First-principles data

| crystal | space group | system | method | result |
|---|---|---|---|---|
| MgBe2Se3(010) | Cc | 17.3 Å film | LDA | ionization potential 5.97 eV |
| Cd7S6Se | R3m | - | AM05 | theoretical widest gap near the Fermi level 0.890 eV; theoretical gap between filled and empty levels 0.890 eV |
| Mg2YNi(001) | Cmcm | 12.3 Å film | r²SCAN | mean distance to the nearest neighbour 2.722 Å; distance between the film's outermost nuclei 11.29 Å; shortest distance between two atoms 2.612 Å |
| NaLi2Sb(110) | Fm-3m | 12.0 Å film | r2SCAN+rVV10 | electron affinity 2.82 eV |